[r²SCAN + T-matrix] 4H-SiC [P63mc], Nb on Si's site, 4H polytype, quasi-cubic (k) Si site, charge +1 (remark: not checked against measurements; the defect's scattering is probably a little low; a charged defect's resonance can depend on the cell's size): lowest resonant phonon-scattering frequency, sharp or broad, from the scattering phase shifts = 4.7 THz
[r²SCAN + T-matrix] wurtzite AlN [P63mc], Ca on Al's site, charge -1 (remark: not checked against measurements; the defect's scattering is probably a little low; a charged defect's resonance can depend on the cell's size): lowest resonant phonon-scattering frequency, sharp or broad, from the scattering phase shifts = 4.7 THz
[PBEsol (partly with r²SCAN force constants) + T-matrix] zincblende Ge0.5Si0.5 [F-43m], Pb atom occupying a Ge lattice site, ordered cell, neutral defect (remark: not checked against measurements; the real, disordered material conducts heat much less well): lowest resonant phonon-scattering frequency, sharp or broad, from the scattering phase shifts = 1.7 THz